Computed values

Compound	Space group	Theory	Result
Pb<sub>2</sub>CdF<sub>6</sub>	P-3m1, no. 164	r2SCAN	E<sub>form</sub> -2.52 eV atom⁻¹
10 µm thick 2H-C with a doping concentration of 2×10¹⁵ cm⁻³	-	PBE electron-phonon scattering with PBE bands corrected to HSE06, in an energy-diffusion equation	v<sub>drift</sub> of electrons at breakdown 1.51 10⁷ cm/s